With HSE06 on r²SCAN geometries, we obtain for an O atom (bonded to 2 In and 1 Ga; 3.16 Å from the defect) at an O vacancy holding one H (charge +1; as H on metal; the missing O was bonded to 2 In and 1 Ga; nearest metals In at 2.0 Å, In at 2.2 Å, Ga at 2.9 Å, Ga at 3.1 Å and Zn at 3.2 Å) in amorphous InGaZnO4 of low density (5.53 g/cm³) (remark: such values missed their lab check; a learned potential made the glass) a C_Q(¹⁷O) of 5.92 MHz.